Calculated properties

At the MACE-MPA-0 (machine-learned potential) level, Ir5Ni (space group Amm2) shows a volume of 14 Å³/atom.
According to SevenNet-l3i5 (machine-learned potential), MgGe3S2Se2 (space group R-3m, no. 166) has a volume of 21 Å³/atom.
According to r2SCAN, Pd2AuIn4 (space group C2/m, no. 12) has a volume of 22 Å³/atom.
According to PBEsol, Ru7GeSi6 (space group P4/mmm, no. 123) has a volume of 13 Å³/atom.
At the HSE06 level, Ca4Ni4Si3Ge (space group R3) shows a volume of 19 Å³/atom.
According to r2SCAN+rVV10, TaNb2WSe8 (space group P-6m2) has a volume of 22 Å³/atom.
At the MACE-MPA-0 (machine-learned potential) level, Ni3CuAl6 (space group P3m1, no. 156) shows a volume of 14 Å³/atom.
At the MACE-MPA-0 (machine-learned potential) level, Ag4CuAl5 (space group P4/mmm) shows a volume of 16 Å³/atom.
At the vdW-DF3-opt1 level, fcc Ar shows a volume of 34 Å³/atom.
At the SevenNet-0 (machine-learned potential) level, TaTiRu10 (space group Pmmm, no. 47) shows a volume of 15 Å³/atom.
At the MACE-MPA-0 (machine-learned potential) level, UCo5Si3 (space group P4/mmm, no. 123) shows a volume of 13 Å³/atom.
According to MACE-MPA-0+D3(BJ) (machine-learned potential), ZrPtSSe3 (space group Pm, no. 6) has a volume of 22 Å³/atom.